We ran LAK on r2SCAN geometries on a Zn atom (bonded to 4 O at 1.95 to 2.04 Å) in a-In–Ga–Zn–O with cation ratio In:Ga:Zn = 1:3:6 (undefected host, quenched structure no. 6) (remark: such values missed their lab check; a learned potential made the glass) and found that its ⁶⁷Zn NQCC (C_Q) is 19.3 MHz.

When a Zn atom (with a share of the trapped electrons; neighbours O at 1.92, 1.97 and 1.97 Å; nearest metal In at 2.80 Å; 4.25 Å from the defect) at interstitial H (charge -1; as a hydroxyl; nearest metals Zn at 2.5 Å, In at 2.7 Å, Zn at 2.7 Å, Zn at 2.8 Å and In at 3.1 Å) in a-In–Ga–Zn–O with cation ratio In:Ga:Zn = 2:1:3 is calculated with LAK on r2SCAN geometries (remark: such values missed their lab check; a learned potential made the glass; metals trap two of the electrons, and in HSE06 such forms are almost never as stable as charge +1; includes a lasting rearrangement of the glass), the ⁶⁷Zn NQCC (C_Q) is 27.5 MHz and the electric field gradient asymmetry parameter is 0.41.

We ran r²SCAN on a Zn atom (neighbours O at 2.05, 2.10, 2.10 and 2.23 Å; H at 1.70 Å; nearest metal Zn at 2.80 Å; 1.7 Å from the defect) at an O vacancy holding one H (charge -1; as H on metal; the missing O was bonded to 2 In and 1 Zn; nearest metals In at 1.4 Å, In at 2.0 Å, Zn at 3.1 Å, Zn at 3.2 Å and In at 3.7 Å) in amorphous In-Zn oxide (In:Zn = 2:1) (remark: such values missed their lab check; a learned potential made the glass; metals trap two of the electrons, and in HSE06 such forms are almost never as stable as charge +1; includes a lasting rearrangement of the glass; the sign means little, as η is near 1) and found that its ⁶⁷Zn NQCC (C_Q) is 9.3 MHz and its electric field gradient asymmetry parameter is 0.99.

We ran HSE06 on r2SCAN geometries on a Zn atom (bonded to 4 O; 3.87 Å from the defect) at an O vacancy holding two H (charge 0; as two H on metals; the missing O was bonded to 2 In and 2 Zn; nearest metals In at 2.0 Å, Zn at 2.1 Å, Zn at 2.2 Å, In at 2.9 Å and Ga at 3.1 Å) in amorphous In-Ga-Zn oxide (In:Ga:Zn = 1:1:4) (remark: such values missed their lab check; a learned potential made the glass) and found that its ⁶⁷Zn NQCC (C_Q) is 31.0 MHz.

We ran LAK on r2SCAN geometries on a Zn atom (bonded to 4 O; 3.31 Å from the defect) at an O vacancy (charge 0; the missing O was bonded to 1 In, 2 Ga and 1 Zn; nearest metals In at 1.6 Å, Ga at 1.6 Å, Ga at 2.7 Å, Zn at 3.1 Å and Ga at 3.2 Å) in a-In–Ga–Zn–O with cation ratio In:Ga:Zn = 3:2:1 (remark: such values missed their lab check; a learned potential made the glass; the structure isn't a minimum in HSE06) and found that its ⁶⁷Zn NQCC (C_Q) is 26.4 MHz.

When a Zn atom (bonded to 5 O; 3.35 Å from the defect) at an O vacancy (charge 0; the missing O was bonded to 1 In, 1 Ga and 1 Zn; nearest metals Ga at 1.4 Å, Zn at 1.6 Å, In at 2.1 Å, Zn at 3.3 Å and Zn at 3.4 Å) in a-In–Ga–Zn–O with cation ratio In:Ga:Zn = 5:1:3 is calculated with r²SCAN (remark: such values missed their lab check; a learned potential made the glass), the ⁶⁷Zn NQCC (C_Q) is 13.4 MHz and the electric field gradient asymmetry parameter is 0.74.

When a Zn atom (bonded to 4 O at 1.88 to 2.03 Å) in a-In–Ga–Zn–O with cation ratio In:Ga:Zn = 2:3:1 (undefected host, quenched structure no. 7) is calculated with LAK on r2SCAN geometries (remark: such values missed their lab check; a learned potential made the glass), the ⁶⁷Zn NQCC (C_Q) is -21.4 MHz.

When a Zn atom (bonded to 4 O; 3.75 Å from the defect) at an O vacancy (charge +2; the missing O was bonded to 4 Zn; nearest metals Zn at 2.5 Å, Zn at 2.6 Å, Zn at 2.6 Å, Zn at 2.9 Å and Zn at 3.0 Å) in a-In–Ga–Zn–O with cation ratio In:Ga:Zn = 5:1:6 is calculated with LAK on r2SCAN geometries (remark: such values missed their lab check; a learned potential made the glass), the ⁶⁷Zn NQCC (C_Q) is 23.8 MHz.

When a Zn atom (bonded to 3 O at 1.87 to 1.92 Å) in a-GaZnO (Ga:Zn = 1:2) (undefected host, quenched structure no. 7) is calculated with r2SCAN with semicore states (remark: such values missed their lab check; a learned potential made the glass), the ⁶⁷Zn NQCC (C_Q) is 52.2 MHz.

When a Zn atom (bonded to 4 O; 3.03 Å from the defect) at an O vacancy holding one H (charge +1; as H on metal; the missing O was bonded to 2 Ga and 1 Zn; nearest metals Ga at 1.9 Å, Zn at 2.0 Å, Ga at 2.5 Å, Ga at 2.5 Å and Zn at 3.5 Å) in amorphous Ga-Zn oxide (Ga:Zn = 2:1) is calculated with r²SCAN (remark: such values missed their lab check; a learned potential made the glass; includes a lasting rearrangement of the glass), the ⁶⁷Zn NQCC (C_Q) is 9.9 MHz and the electric field gradient asymmetry parameter is 0.44.

We ran LAK on r2SCAN geometries on a Zn atom (bonded to 5 O; 2.86 Å from the defect) at interstitial H (charge +1; as a hydroxyl; nearest metals Ga at 2.5 Å, Zn at 2.6 Å, Zn at 2.9 Å, Zn at 2.9 Å and Zn at 3.0 Å) in amorphous Ga-Zn oxide (Ga:Zn = 1:5) (remark: such values missed their lab check; a learned potential made the glass; the sign means little, as η is near 1) and found that its ⁶⁷Zn NQCC (C_Q) is -16.4 MHz.

We ran LAK on r2SCAN geometries on a Zn atom (bonded to 4 O; to 5 O without the defect; 2.40 Å from the defect) at an O vacancy holding two H (charge 0; as two H on metals; the missing O was bonded to 1 In, 1 Ga and 2 Zn; nearest metals Ga at 1.6 Å, Zn at 1.9 Å, In at 2.5 Å, Zn at 2.7 Å and Zn at 3.4 Å) in a-In–Ga–Zn–O with cation ratio In:Ga:Zn = 4:2:3 (remark: such values missed their lab check; a learned potential made the glass) and found that its ⁶⁷Zn NQCC (C_Q) is 30.9 MHz.

We ran r²SCAN on a Zn atom (bonded to 4 O; 2.73 Å from the defect) at an O vacancy (charge +2; the missing O was bonded to 2 In and 2 Zn; nearest metals In at 2.4 Å, Zn at 2.5 Å, Zn at 2.7 Å, In at 2.8 Å and Zn at 2.9 Å) in a-InZnO (In:Zn = 1:2) (remark: such values missed their lab check; a learned potential made the glass; includes a lasting rearrangement of the glass) and found that its ⁶⁷Zn NQCC (C_Q) is 25.0 MHz and its electric field gradient asymmetry parameter is 0.50.

When a Zn atom (bonded to 3 O; to 4 O without the defect; 3.47 Å from the defect) at an O vacancy (charge 0; the missing O was bonded to 2 In and 1 Ga; nearest metals In at 1.4 Å, Ga at 1.8 Å, In at 2.9 Å, In at 3.3 Å and Zn at 3.5 Å) in amorphous In-Ga-Zn oxide (In:Ga:Zn = 3:1:1) is calculated with HSE06 on r2SCAN geometries (remark: such values missed their lab check; a learned potential made the glass; includes a lasting rearrangement of the glass), the ⁶⁷Zn NQCC (C_Q) is 45.9 MHz.

When a Zn atom (bonded to 4 O; to 5 O without the defect; 3.13 Å from the defect) at an O vacancy holding one H (charge +1; as H on metal; the missing O was bonded to 4 In; nearest metals In at 2.0 Å, In at 2.4 Å, In at 2.5 Å, In at 2.7 Å and Zn at 3.1 Å) in a-InZnO (In:Zn = 5:1) is calculated with r²SCAN (remark: such values missed their lab check; a learned potential made the glass), the ⁶⁷Zn NQCC (C_Q) is 44.8 MHz and the electric field gradient asymmetry parameter is 0.42.

When a Zn atom (bonded to 4 O; 3.62 Å from the defect) at interstitial H (charge -1; as H on metal; nearest metals In at 1.8 Å, In at 1.9 Å, Zn at 2.9 Å, Zn at 3.0 Å and Zn at 3.2 Å) in amorphous In-Zn oxide (In:Zn = 1:1) is calculated with LAK on r2SCAN geometries (remark: such values missed their lab check; a learned potential made the glass; usually not the lowest form at this charge), the ⁶⁷Zn NQCC (C_Q) is 19.8 MHz.

When a Zn atom (bonded to 4 O at 1.93 to 2.10 Å) in a-InZnO (In:Zn = 1:3) (undefected host, quenched structure no. 7) is calculated with LAK on r2SCAN geometries (remark: such values missed their lab check; a learned potential made the glass), the ⁶⁷Zn NQCC (C_Q) is -22.9 MHz.

When a Zn atom (bonded to 4 O; 2.54 Å from the defect) at an O vacancy (charge +2; the missing O was bonded to 2 In and 2 Zn; nearest metals Zn at 2.1 Å, In at 2.2 Å, In at 2.3 Å, Zn at 2.5 Å and Ga at 2.7 Å) in amorphous phase of InGaZnO4 (3 K/ps quench) is calculated with LAK on r2SCAN geometries (remark: such values missed their lab check; a learned potential made the glass; includes a lasting rearrangement of the glass), the ⁶⁷Zn NQCC (C_Q) is 24.7 MHz.

When a Zn atom (bonded to 4 O and 1 H; to 4 O without the defect; 1.78 Å from the defect) at interstitial H (charge -1; as H on metal; nearest metals Ga at 1.6 Å, Zn at 1.8 Å, Ga at 3.1 Å, In at 3.2 Å and Ga at 3.3 Å) in amorphous In-Ga-Zn oxide (In:Ga:Zn = 1:3:2) is calculated with LAK on r2SCAN geometries (remark: such values missed their lab check; a learned potential made the glass; usually not the lowest form at this charge), the ⁶⁷Zn NQCC (C_Q) is 14.9 MHz.

We ran LAK on r2SCAN geometries on a Zn atom (bonded to 4 O at 1.91 to 2.20 Å) in a-In–Ga–Zn–O with cation ratio In:Ga:Zn = 1:4:1 (undefected host, quenched structure no. 4) (remark: such values missed their lab check; a learned potential made the glass) and found that its ⁶⁷Zn NQCC (C_Q) is 32.5 MHz.

When a Zn atom (bonded to 4 O; 3.58 Å from the defect) at an O vacancy (charge 0; the missing O was bonded to 3 Ga; nearest metals Ga at 1.5 Å, Ga at 1.9 Å, Ga at 2.1 Å, Zn at 3.2 Å and Zn at 3.6 Å) in a-GaZnO (Ga:Zn = 1:1) is calculated with LAK on r2SCAN geometries (remark: such values missed their lab check; a learned potential made the glass; includes a lasting rearrangement of the glass), the ⁶⁷Zn NQCC (C_Q) is 22.8 MHz.

When a Zn atom (bonded to 4 O; 2.72 Å from the defect) at an O vacancy (charge 0; the missing O was bonded to 2 In, 1 Ga and 1 Zn; nearest metals In at 1.7 Å, Ga at 1.8 Å, In at 2.7 Å, Zn at 2.7 Å and Ga at 3.6 Å) in a-In–Ga–Zn–O with cation ratio In:Ga:Zn = 3:1:2 is calculated with r²SCAN (remark: such values missed their lab check; a learned potential made the glass), the ⁶⁷Zn NQCC (C_Q) is -22.9 MHz and the electric field gradient asymmetry parameter is 0.44.

We ran LAK on r2SCAN geometries on a Zn atom (bonded to 4 O at 1.89 to 2.09 Å) in a-InZnO (In:Zn = 1:5) (undefected host, quenched structure no. 5) (remark: such values missed their lab check; a learned potential made the glass) and found that its ⁶⁷Zn NQCC (C_Q) is -21.9 MHz.

When a Zn atom (bonded to 4 O at 1.91 to 2.05 Å) in a-In–Ga–Zn–O with cation ratio In:Ga:Zn = 2:1:2 (undefected host, quenched structure no. 7) is calculated with r2SCAN with semicore states (remark: such values missed their lab check; a learned potential made the glass), the ⁶⁷Zn NQCC (C_Q) is -20.4 MHz.